First-principles data

gas-phase dissociative electron attachment e⁻ + ZrCl3(Me-amd) → ZrCl3 + Me-amd⁻, Me-amd: N,N'-dimethylacetamidinato by PBE0-D3(BJ)//ωB97X-D3(BJ) (remark: not checked against measurements) → 0 K thermochemical limit for the reaction 3.06 eV
the gas-phase dissociative ionization e⁻ + ZrCl4 → ZrCl3⁺ + Cl + 2 e⁻ by B2GP-PLYP-D3(BJ)//ωB97X-D3(BJ) (remark: not checked against measurements) → 0 K thermochemical limit for the reaction 12.76 eV
reaction Ir(CO)(NO)(g) + e⁻ → Ir(NO)⁻(g) + CO⁺(g) + e⁻ by B2GP-PLYP-D3(BJ)//ωB97X-D3(BJ) (remark: not checked against measurements) → 0 K thermochemical limit for the reaction 15.30 eV
gas-phase ion-pair dissociation e⁻ + CrF3 → CrF2⁺ + F⁻ + e⁻ by ωB97M-V//ωB97X-D3(BJ) (remark: not checked against measurements) → 0 K thermochemical limit for the reaction 10.98 eV
O-loss channel forming NbOBr⁻ in DEA to gaseous NbO2Br by B2GP-PLYP-D3(BJ)//ωB97X-D3(BJ) (remark: not checked against measurements) → 0 K thermochemical limit for the reaction 5.27 eV
the gas-phase dissociative ionization e⁻ + Rh(Me-amd)(CO)2 → Rh(CO)2⁺ + Me-amd + 2 e⁻, Me-amd: N,N'-dimethylacetamidinato by r2SCAN-D4//ωB97X-D3(BJ) (remark: not checked against measurements; a ground state's spin is unsure) → 0 K thermochemical limit for the reaction 11.82 eV
gas-phase ion-pair formation e⁻ + Rh(thd)(CO) → Rh(CO)⁺ + thd⁻ + e⁻, thd: 2,2,6,6-tetramethyl-3,5-heptanedionato by ωB97M-V//ωB97X-D3(BJ) (remark: not checked against measurements) → 0 K thermochemical limit for the reaction 8.29 eV
the gas-phase dissociative electron attachment e⁻ + CrBr → Cr + Br⁻ by ωB97M-V//ωB97X-D3(BJ) (remark: not checked against measurements) → 0 K thermochemical limit for the reaction 0.04 eV
the gas-phase dissociative electron attachment e⁻ + Ga(SiH3) → Ga + SiH3⁻ by PBE0-D3(BJ)//ωB97X-D3(BJ) (remark: not checked against measurements) → 0 K thermochemical limit for the reaction 0.92 eV
H-loss channel forming AlBr2⁻ in DEA to gaseous AlHBr2 by PBE0-D3(BJ)//ωB97X-D3(BJ) (remark: not checked against measurements) → 0 K thermochemical limit for the reaction 0.90 eV
gas-phase dissociative ionization e⁻ + GaMe2(OH) → GaMe2 + OH⁺ + 2 e⁻ by ωB97M-V//ωB97X-D3(BJ) (remark: not checked against measurements) → 0 K thermochemical limit for the reaction 17.62 eV
the gas-phase dissociative electron attachment e⁻ + AlH(NCO) → Al(NCO)⁻ + H by B2GP-PLYP-D3(BJ)//ωB97X-D3(BJ) (remark: not checked against measurements) → 0 K thermochemical limit for the reaction 1.35 eV